With DFT-PBEsol, we obtain for Ga substituting for Al (4-fold site) in ScNiAl4 (space group P21/m) (1 in 16) a substitution energy of 0.03 eV.